{"formula": "Ag2MnAlTe4", "sg": "I-4", "xc": "r²SCAN+rVV10", "heat of formation [eV/atom]": -0.31}
{"formula": "MgCuAl", "sg": "#69", "xc": "r2SCAN", "heat of formation [eV/atom]": -0.15}
{"formula": "La₂NiAl₆Si₄", "sg": "#166", "xc": "r2SCAN", "heat of formation [eV/atom]": -0.48}
{"formula": "TlTmGeCl₆", "sg": "#149", "xc": "r²SCAN+rVV10", "heat of formation [eV/atom]": -1.77}
{"formula": "BaUS3", "sg": "Imma", "xc": "r²SCAN+rVV10", "heat of formation [eV/atom]": -2.09}
{"formula": "FrCoTiOF₅", "sg": "#74", "xc": "r²SCAN+U", "heat of formation [eV/atom]": -3.07}
{"formula": "Hf₄IrCu", "sg": "#123", "xc": "r2SCAN", "heat of formation [eV/atom]": -0.42}
{"formula": "Ba₂LaF₇", "sg": "#8", "xc": "r2SCAN", "heat of formation [eV/atom]": -4.27}
{"formula": "AgIn₄AlSe₈", "sg": "#111", "xc": "r²SCAN+rVV10", "heat of formation [eV/atom]": -0.68}
{"formula": "CsCdHfF₇", "sg": "#63", "xc": "r2SCAN", "heat of formation [eV/atom]": -3.46}
{"formula": "V6MoRu5", "sg": "Cmmm", "xc": "r2SCAN", "heat of formation [eV/atom]": -0.32}
{"formula": "NiCu2Au8", "sg": "C2/m", "xc": "r2SCAN", "heat of formation [eV/atom]": 0.02}